crystal, case, method, remark, coadsorption energy E_coads of both reactant molecules (negative = bound) [eV], reaction energy ΔEr (free reactants → free products) [eV], final-state energy relative to the separated reactants (products still adsorbed) [eV], desorption energy of the gas-phase product [eV]
"β-Si₃N₄(0001) (F: 6.0 nm⁻², NH: 6.0 nm⁻²)", "etch step (*N)2(*NH)SiF + HF(g) + HF(g) → (*N)2SiF2···*NH2 + HF(g) (HF adding across the Si-N back bond (to *NH), with a second HF as the proton's relay), 1.50 nm² cell", r2SCAN+rVV10, not checked against measurements, -0.77, 0.14, -0.31, 0.45